Ta(CH$_3$)$_2$Cl$_2$* dissociation into Ta(CH$_3$)Cl$_2$* + CH$_3$* on the nitrogen-terminated (10$\bar{1}$1) surface of ε-TaN by RPBE//rev-vdW-DF2 (remark: this method puts whole depositions too far uphill) → reaction energy with each species adsorbed separately -0.92 eV
MoCl$_4$(a) + Si(a) → MoCl$_3$(a) + SiCl(a) on Mo$_5$Si$_3$(110) (Si-terminated) by RPBE//rev-vdW-DF2 (remark: this method puts whole depositions too far uphill; a bond is so stretched that an adsorbate may be little more than its pieces) → reaction energy with each species adsorbed separately -1.35 eV
surface site with coordination number 5 on α-AlF$_3$(01$\bar{1}$2), ligand transfer F* + Al(C2H5)3 → C2H5* + AlF(C2H5)2, which hands C2H5 to a top Al atom (originally bonded to 5 F), surface unit cell of 1.92 nm² by ωB97M-V//r²SCAN+rVV10 (remark: not checked against measurements; the product has a lower form) → ΔE (separated reactants → separated products) 0.97 eV, product desorption energy 2.40 eV
reaction Ni(Me-amd)* → Ni(CH3NC(CH3)NCH2)* + H* on Al-terminated NiAl(100), Me-amd: N,N'-dimethylacetamidinate by RPBE//rev-vdW-DF2 (remark: this method puts whole depositions too far uphill) → reaction energy with each species adsorbed separately -0.29 eV
clean Si(100) p(2×2) with buckled dimers, reaction Si2Cl6 → SiCl3* + SiCl3* (dissociative adsorption; SiCl3 = trichlorosilyl), 1.18 nm² surface cell by RPBE//r²SCAN+rVV10 (remark: not checked against measurements) → reaction energy relative to the separated reactants -1.29 eV, ΔE from isolated reactants to the product in its lowest-energy configuration found -1.39 eV
dissociation of adsorbed SiH$_2$I$_2$ into SiHI$_2$* and H* on Si-terminated CoSi$_2$(111) bearing 1.8 PF$_3$ per nm², 1.12 nm² surface supercell by optB88-vdW//rev-vdW-DF2 (remark: not checked against measurements) → reaction energy with each species adsorbed separately -0.79 eV
Al$_3$O$_3$N glass, reaction Al-N + H2 → Al-H + H-N of one molecule with one Al-N bond, at a representative 1.89 Å Al–N bond, with the attacked Al coordinated by 1 O and 3 N, and the leaving N by 4 Al at 82°, 88° and 114° to that bond by r²SCAN on r²SCAN+rVV10 geometries (remark: the same calculation in r2SCAN+rVV10 missed its lab check on reaction energies; a learned potential made the glass; other bonds change too; the search is unsure in glasses with a metal; the attacked bond doesn't fully break) → energy of the product minus that of the free molecule plus the empty glass 1.71 eV
Si0.5Ge0.5(100)-(2×1), with one Cl on each dimer atom, etch step (*Si)2(*SiCl)GeCl + H(g) → (*Si)(*SiCl)GeHCl + *Si• (H• breaking the Ge-Si back bond, from the Ge side), at a site with one Ge that starts bonded to Cl at 2.16, Si at 2.40, Si at 2.41 and Si at 2.46 Å, whose 2.41 Å bond breaks, 1.22 nm² cell by RPBE//r²SCAN+rVV10 (remark: not checked against measurements; one random arrangement of the alloy) → reaction energy from separated reactants to product -0.52 eV